First-principles data

r2SCAN run on WPt5Cu2 in I4/mmm (remark: metallic, and in good metals electrons carry most of the heat) finished: Pugh's ratio B/G = 2.81, longitudinal wave velocity = 4.40 km s⁻¹, shear sound velocity = 2.16 km s⁻¹, average sound velocity = 2.43 km s⁻¹, Debye temperature θ_D = 297 K, κ_min = 0.82 W/m-K
r2SCAN+rVV10 run on CsTlHfCl6 in P-31c finished: V_zz at the Hf nucleus = 0.46 ×10²¹ V/m², electric field gradient asymmetry η at the hafnium nucleus = 0.00, unsigned quadrupole coupling constant (QCC) of Hf = 37.4 MHz, highest pure quadrupole resonance frequency of hafnium = 8.01 MHz, V_zz at the Cl nucleus = 6.04 ×10²¹ V/m², electric field gradient asymmetry η at the chlorine nucleus = 0.30